PBEsol on r2SCAN+rVV10 geometries run on perovskite SrTiO3 with 1 Ca for Sr and 1 Hf for Ti in 8 formula units, one quasi-random cell, stress-free, space group P1, pseudocubic axes a ≤ b ≤ c (remark: not checked against measurements) finished: mean Born effective charge of Sr along a = 2.53 e, mean Born effective charge of Sr along b = 2.54 e, mean Born effective charge of Sr along c = 2.55 e, mean Born effective charge of Ca along a = 2.55 e, mean Born effective charge of Ca along b = 2.66 e, mean Born effective charge of Ca along c = 2.38 e
PBEsol on r2SCAN+rVV10 geometries run on perovskite SrTiO3 with 4 Ba for Sr in 8 formula units, one quasi-random cell, (111) film at -2% biaxial strain, space group Cc, pseudocubic axes a ≤ b ≤ c (remark: not checked against measurements; for one orientation of the dopants) finished: mean Born effective charge of Sr along a = 2.59 e, mean Born effective charge of Sr along b = 2.59 e, mean Born effective charge of Sr along c = 2.58 e, mean Born effective charge of Ba along a = 2.78 e, mean Born effective charge of Ba along b = 2.78 e, mean Born effective charge of Ba along c = 2.79 e
PBEsol on r2SCAN+rVV10 geometries run on (Sc, Nb) co-doped SrZrO3 perovskite (1 Sc and 1 Nb on Zr sites per 8 f.u.), lowest arrangement found, stress-free, space group P-1, pseudocubic axes a ≤ b ≤ c (remark: not checked against measurements) finished: mean Born effective charge of Sr along a = 2.47 e, mean Born effective charge of Sr along b = 2.51 e, mean Born effective charge of Sr along c = 2.52 e, mean Born effective charge of Zr along a = 5.95 e, mean Born effective charge of Zr along b = 5.99 e, mean Born effective charge of Zr along c = 5.97 e